Computed values

Q: What does HISS give for an O vacancy with 2 N in place of 2 O beside it near the interface of amorphous Al2O3 on amorphous InGaZnO4 (in the amorphous Al2O3, 1.2 Å away from interface 1) (remark: one site in one model; a metastable level in HSE06; the defect moves or rebonds away from this site; includes a wider rearrangement of the stack; an unsure charge correction; the same calculation in HSE06 missed its lab check)?
A: The +3/+2 trap level above the valence band edge of amorphous InGaZnO4 is 1.95 eV.

Q: What does HISS give for an O vacancy with 2 added H near the a-SiO2/a-InGaZnO4 interface (model 2) (in the amorphous SiO2, 1.8 Å away from interface 2) (remark: one site in one model; the same calculation in HSE06 missed its lab check)?
A: The +2/0 trap level above the valence band edge of amorphous InGaZnO4 is 3.49 eV.